Calculated properties

RhAuSn4 in P4/mmm
functional: DFT-r2SCAN
Vzz(Rh): -0.17 ×10²¹ V/m²
Vzz(Au): -1.22 ×10²¹ V/m²
Au-site field-gradient asymmetry parameter: 0.00
magnitude of e²qQ/h at the Au site: 16.1 MHz
highest NQR transition frequency for Au: 8.05 MHz

RuYO4 in No. 14
functional: DFT-r2SCAN
lowest magnon velocity: 9.9 km s⁻¹

YRhPdAu in Pmmm, 197Au Mössbauer spectrum
functional: DFT-r2SCAN
quadrupole splitting (QS) at the Au site: -1.65 mm/s
Vzz(Au): -15.1 ×10²¹ V/m²
Au-site field-gradient asymmetry parameter: 0.46

Mg6Pd2Au in P42/mnm, 197Au Mössbauer spectrum
functional: DFT-r2SCAN
quadrupole splitting (QS) at the Au site: 1.20 mm/s
Vzz(Au): 11.4 ×10²¹ V/m²
Au-site field-gradient asymmetry parameter: 0.07

CrSr2SbO6 in No. 87
functional: r²SCAN + SOC
Cr orbital magnetic moment (spin quantization axis along a): -0.029 μB

InSb2S4Cl in No. 12
functional: r²SCAN + SOC
undoped Seebeck coefficient along the second-best conducting direction at 900 K: -28 μV K⁻¹

AlInZn3O6 in No. 160
functional: r²SCAN + SOC
equilibrium electron-hole pair density of the undoped crystal at 900 K: 7.8e+14 cm⁻³

RuMnV2 in No. 225
functional: DFT-r2SCAN
Curie point: 1610 K
TMF: 1910 K
paramagnetic Curie–Weiss temperature: -2590 K
bandwidth of the spin-wave dispersion: 903 meV

TlVO9S2 in No. 19, Cr(V), defect formation energy minimized over growth conditions
functional: r²SCAN with HSE06 band edges
formation energy in the +1 charge state with the Fermi level at the valence band maximum: 1.03 eV
formation energy in the 0 charge state with the Fermi level at the valence band maximum: 1.50 eV

BaBePO4F in No. 9
functional: DFT-r2SCAN
one-dimensional rms displacement of Ba atoms at 298 K: 0.096 Å
one-dimensional rms displacement of Be atoms at 298 K: 0.085 Å
one-dimensional rms displacement of P atoms at 298 K: 0.074 Å
one-dimensional rms displacement of O atoms at 298 K: 0.097 Å
one-dimensional rms displacement of F atoms at 298 K: 0.108 Å

MnV2O6 in C2/m
functional: r²SCAN+U shifted to the HSE06 gap
photon energy at which the direct absorption coefficient reaches 10 μm⁻¹: 3.36 eV

Ir2TlF11 in No. 72, Mössbauer signal from 193Ir nuclei
functional: DFT-r2SCAN
quadrupole splitting (QS) at the Ir site: 0.27 mm/s
Vzz(Ir): 1.73 ×10²¹ V/m²
Ir-site field-gradient asymmetry parameter: 0.43

P63/mmc NiSb(10-10) on P3121 GeO2(10-10)
functional: r²SCAN+rVV10
remark: this method failed a lab check: work of separation
ideal work of separation (W_sep): 0.45 J m-2

Y6AuTe2 in Pnma
functional: r²SCAN+rVV10
A^U: 0.48

film of Pnma Bi2S3(100) on P2_1/m PbTi3O7(100)
functional: r²SCAN+rVV10 with HSE06 band edges
remark: this method missed its lab check
CBO (film relative to the substrate): -1.13 eV

BiAuSr in No. 194, Mössbauer signal from 197Au nuclei
functional: r²SCAN+rVV10
quadrupole splitting (QS) at the Au site: 3.09 mm/s
Vzz(Au): 29.2 ×10²¹ V/m²
Au-site field-gradient asymmetry parameter: 0.00